First-principles data

According to DFT-r2SCAN, an O atom (of a hydroxyl; neighbours Zn at 1.97 Å (which has 4 O), In at 2.22 Å (5 O), In at 2.46 Å (3 O); H at 0.975 Å; 0.97 Å from the defect) at interstitial H (charge -1; as a hydroxyl; nearest metals Zn at 2.5 Å, In at 2.5 Å, In at 2.6 Å, Zn at 2.6 Å and In at 3.6 Å) in low-density a-InGaZnO₄ (ρ = 5.24 g/cm³) (remark: such values missed their lab check; a learned potential made the glass; metals trap two of the electrons, and in HSE06 such forms are almost never as stable as charge +1; includes a lasting rearrangement of the glass) has a nuclear quadrupole coupling constant C_Q of ¹⁷O of -5.05 MHz and an electric field gradient asymmetry parameter of 0.80.